Simulation summary

| formula | symmetry | case | functional | remark | result |
|---|---|---|---|---|---|
| V_O in a-In-Ga-Zn-O (In:Ga:Zn = 3:1:2) | - | 24 potential electron traps sampled, Fermi level at the conduction band bottom | HISS | a learned potential made the glass; not checked against measurements | percentage of sites with q = 0 as the lowest-energy charge state 54 %; percentage of sites with q = +2 as the lowest-energy charge state 46 % |
| am-Ga2O3 | - | Ga atom (with a share of the trapped electrons; neighbours O at 1.88, 1.89 and 1.93 Å; nearest metal Ga at 2.45 Å; 5.11 Å from the defect) at interstitial H (charge -1; as a hydroxyl; nearest metals Ga at 2.3 Å, Ga at 2.5 Å, Ga at 2.7 Å, Ga at 2.8 Å and Ga at 3.0 Å) | LAK on r2SCAN geometries | such values missed their lab check; a learned potential made the glass; metals trap two of the electrons; includes a lasting rearrangement of the glass | ⁷¹Ga quadrupole coupling constant (C_Q) -29.0 MHz; EFG asymmetry parameter η 0.44 |
| single Ag adatom at a type-A step edge (square microfacet) of Zn(0001) | - | - | transition-state theory on RPBE with r2SCAN+rVV10's prefactor | the same calculation in r2SCAN+rVV10 missed its lab check on barriers | edge-diffusion jump rate per path along the base of the step at 25 °C 5.7e+08 s⁻¹; edge-diffusion jump rate per path along the base of the step at 100 °C 3e+09 s⁻¹; edge-diffusion jump rate per path along the base of the step at 250 °C 2e+10 s⁻¹; edge-diffusion jump rate per path along the base of the step at 400 °C 5.6e+10 s⁻¹ |
| C_O point defect close to the interface of amorphous HfO2 on amorphous InGaZn4O7 | - | within non-crystalline InGaZn4O7, 6.2 Å from interface no. 1 | HISS | one site in one model; shallow levels aren't counted; includes a wider rearrangement of the stack | equilibrium charge state over the entire bandgap of amorphous InGaZn4O7 6 e |
| dissociation of adsorbed Ni(CH3N(CH3)CH2CHN(CH3)CH3)Cl2 into adsorbed NiCl2 and adsorbed CH3N(CH3)CH2CHN(CH3)CH3 on Ni(111) | - | - | rev-vdW-DF2 | this method missed its lab check; the barrier may be far too high, as the path may not begin at the reactant's lowest pose | activation energy (E_a) relative to the adsorbed reactant state 0.97 eV |
| the aqueous oxidation of the Si-Si bond of Si(OH)3-SiH2CH3 (a cluster model of carbon-doped silicon) by H2O2 | - | 3 further explicit waters, etchant at 1 mol/L, multistep oxidation | ωB97M-V/SMD//B3LYP-D4 | this method missed its lab check; the change with temperature is unreliable | largest free energy barrier at 80 °C measured from the reactants or any preceding minimum 115.8 kJ/mol; log10 of the per-bond transition state theory rate in s⁻¹ at 80 °C in 1 M etchant -4.3 |
| short-circuited metal-ferroelectric-metal stack of orthorhombic Pca2_1 Hf0.5Zr0.5O2(001) with SrO-terminated SrVO3(001) on both sides | - | 8 cation planes thick, ordered alloy, cubic perovskite SrVO3 strained to fit the film, abrupt single-domain model, polarization counted from cubic fluorite | RPBE on r2SCAN+rVV10 geometries | the same calculation in HSE06 missed its lab check; the electrode is strained by up to 6.8%; sensitive to spin | φ_Bn at the interface where P points from the electrode into the film 1.36 eV; electron barrier height for polarization directed toward the interface 2.11 eV; hole SBH at the interface on the tail side of the polarization vector 2.80 eV; φ_Bp at the interface where P points from the film into the electrode 2.05 eV |
| InGaZnO4 (IGZO) | P2/m | pair made of a substitutional F impurity at the O site and a substitutional W impurity at the In site (FO–WIn), ordered cation arrangement, In site coordinated by 6 O (mean bond 2.19 Å), O site coordinated by 1 Ga + 3 In (mean bond 2.15 Å), magnetization 1 μB in the +3 charge state and 2 μB in the +2 charge state | DD-r2SCAN | the pair isn't bound at some charges; from an extrapolated curve; such barriers missed their lab check, and real ones can be far lower | classical thermal barrier for electron capture from the 1D configuration-coordinate model, starting charge state +3 0.00 eV |
| α-cristobalite SiO2(101) slab with 4.9 single Si–OH groups per square nanometer of surface | - | reaction O-B(OEt)2* + H2O → O-B(OH)(OEt)* + EtOH (co-reactant's ligand exchange; following O-H* + B(OEt)3 → O-B(OEt)2* + EtOH; the grafted B is bonded to one O of the surface), lateral cell size 1.63 nm² | HSE06-D3(BJ)//r2SCAN+rVV10 | - | calculated thin-slab E_g including surface states prior to reaction 7.01 eV; vacuum-aligned highest occupied eigenvalue of the initial slab -8.10 eV; E_LUMO − E_vac of the slab before reaction -1.09 eV; calculated E_gap (thin slab, incl. surface states, TS) 6.45 eV; calculated band gap of the thin slab after the reaction step (surface states included, any gas-phase product removed) 7.28 eV; highest occupied level of the slab relative to the vacuum level after the reaction and removal of any gaseous product -8.44 eV |
| reaction Al(CH3CH(CH2)CH3)I2* → Al(CH3CH(CH2)CH3)I* + I* on Al-terminated D023-ZrAl3(110) | - | - | rev-vdW-DF2 | this method missed its lab check; no saddle was found on the path; a reactant or product has no intact minimum | apparent barrier along the proposed path, referenced to the gas-phase reactant -2.29 eV |
| clean m-ZrO2(-111) | - | Ga atom (bonded to 3 C, and to O of the surface) of intact adsorbed GaEt3, surface coverage 0.75 nm⁻² | PBEsol ΔSCF on r2SCAN+rVV10 geometries | not checked against measurements | ΔE_B Ga 2p3/2 relative to GaEt3 in the gas phase, Ga with 3 C neighbours -1.84 eV |
| Ga7AlAs8 | F-43m | substitutional Cl impurity at the As site (ClAs), ordered alloy, 16e, Ga×4 at 2.46 Å on average | r2SCAN with HSE06 band edges | a further charge may be stable | most positive stable charge state 2 e; minimum stable charge q_min 0.00 e |
| sphalerite-structure GaN:(Li,Ti) with 12.5 at.% Li and 25 at.% Ti relative to all cations | - | σ = 0, single SQS configuration, Ga30Ti12Li6N48 | r²SCAN | not checked against measurements | E − E_wz 87.3 meV per formula unit |
| luzonite Ga3AlAs4 | P-43m | interstitial Ti, an ordered alloy, with the pure elements as reservoirs | rev-vdW-DF2 with HSE06 band edges | a lower state may be missing; not checked against measurements | E_form (E_F at midgap) 1.72 eV; defect charge state q (E_F at midgap) 1 e |
| 4H-silicon carbide | - | pair made of a substitutional Ti impurity at the Si site and a Si vacancy (TiSi–VSi), hexagonal and quasi-cubic Si sites, net spin 2 μB at charge 0 and 3 μB at charge -1, metastable configuration at charge 0 | DD-r2SCAN | the same atoms are lower as another defect; may be a broken-symmetry spin state; the spin is unsure; the pair isn't bound at some charges | (-1/0) acceptor level above the valence band 1.20 eV; (-1/0) acceptor level below the conduction band 2.30 eV |
| reaction Rh(EtCp)(CO)2* → Rh(CO)2* + (EtCp)* on Rh(111) | - | - | harmonic transition-state theory on RPBE//rev-vdW-DF2 | a ligand is bound by another atom than usual; it probably has a faster way to split; DFT didn't follow the whole path | log10 k_b (s⁻¹ per site, unit coverages) at 300 °C 5.8 |
| adsorbate-free Co(0001) | - | surface Co atom (bonded to 9 Co, and to Ga of the adsorbate; level with the adsorbate-free surface's top heavy atom; one of 2 alike) beside intact adsorbed GaMe3, surface coverage 1.19 nm⁻² | r2SCAN on r2SCAN+rVV10 geometries | at best metastable, as a reacted form is lower | Bader atomic charge q(Co) in the electronic ground state -0.02 e; Bader charge on Co in the core-hole state, including the charge of the hole -0.12 e; on-site spin magnetic moment μ_s of Co (ground state, no core hole) 1.82 μB; spin magnetic moment localised on the cobalt site with the core-level vacancy present 0.49 μB |
| bare monoclinic HfO2(-111) | - | reaction SiH2(NEt2)2 → SiH2(NEt2)* + NEt2* (dissociative adsorption), 1.31 nm² cell | r2SCAN+rVV10 | this method missed its lab check on barriers; a higher saddle may lie on the way | E_a from the adsorbed state 0.16 eV; TS energy vs. separated reactants -1.80 eV; reverse barrier height E_b,rev 0.03 eV; energetic span δE, max(E_j − E_i) with state j after state i 0.16 eV |
| zinc-blende indium phosphide | - | pair made of a substitutional O impurity at the P site and a substitutional O impurity at the P site (OP–OP), charge +1, spin 1/2, about Cs symmetry, nucleus: P with 4 In at 2.55 to 2.62 Å, 2.62 Å from the atom with the most spin, mean of 2 alike | r2SCAN on HSE06 geometries | this charge is never the stable one; the isotropic part lacks core polarization | ³¹P isotropic hyperfine interaction a_iso 166 MHz; anisotropic part of the ³¹P hyperfine tensor, (A∥ − a_iso)/2 36.2 MHz |
| aqueous-phase Si–N bond scission in the SiCN cluster model Si(CH3)3-NHSiH3 by HF in the presence of HCl | - | microsolvated by 3 additional H2O, c(preassociated etchant) = 1 mol/L, direct path without an adduct | PBE0-D3(BJ)/SMD//B3LYP-D4 | this method missed its lab check | ΔG of the reactant complex vs. separated reactants (25 °C) -18.3 kJ/mol; Gibbs energy of activation Δ‡G with respect to the separate reactants (Si-F forms as Si-N breaks, transfer of 2 H, T = 25 °C) 26.8 kJ/mol; ΔG_PC relative to isolated reactants (T = 25 °C) -57.2 kJ/mol |
| β-Si3N4(0001) with 6.0 NH2 and 6.0 NH per nm² | - | band of the antisymmetric Si-N stretch of N bonded to Hf and three Si (mixed with the Si-N stretch of NH bonded to Hf and Si; the lower in wavenumber of 2 such; one mode per cell) at the reacting site after the step N-Hf(NH2)(NMe2)2* + NH3 → N-Hf(NH2)2(NMe2)* + HNMe2 (earlier: Hf(NMe2)4 binds at N-H and loses NMe2 as HNMe2, then NH3 replaces the grafted group's NMe2 with NH2, releasing HNMe2), 1.5 nm² cell | PBEsol | not checked against measurements; another conformer than in r2SCAN+rVV10; the product may have lower forms; rough, from few k-points | IR band intensity per simulation cell (sum over both field directions parallel to the surface) 170 km/mol |
| am-In2O3 | - | O atom (bonded to 4 In at 2.06 to 2.31 Å), sample 6, generated by quenching, no defect introduced | r2SCAN with semicore states | such values missed their lab check; a learned potential made the glass | ¹⁷O quadrupole coupling constant (C_Q) 3.39 MHz |
| clean GaP(001)-2×4 with mixed dimers | - | reaction Sb(CH3)3(g) → Sb(CH3)2* + CH3* (dissociative adsorption; Sb(CH3)2 goes to the P atom and CH3 to the Ga atom) at the two atoms of one dimer (bare Ga and bare P), 2.36 nm² cell | HSE06-D3(BJ)//r2SCAN+rVV10 | r2SCAN+rVV10 missed its lab check on barriers | activation energy E_a measured from the adsorbed state 1.62 eV; energy of the transition state with respect to the infinitely separated reactants 0.50 eV; energy barrier in the reverse direction 1.97 eV |
| NH2O⁻ attack in aqueous solution that breaks the Si–Si bond of SiF-Si at a (111)-type corner of a ten-atom silicon cage passivated with hydrogen | - | 3 additional explicit water molecules, 1 M etchant, associative pathway, not the lowest path found | ωB97M-V/SMD//B3LYP-D4 | this method missed its lab check; rough, as a constrained structure stands in for a saddle | largest free energy barrier at 25 °C measured from the reactants or any preceding minimum 52.0 kJ/mol |